Computed values

Q: What does PBEsol give for orthorhombic MnNiN (space group P21212) ((2,2) superlattice)?
A: The formation energy per atom is -0.2 eV/atom.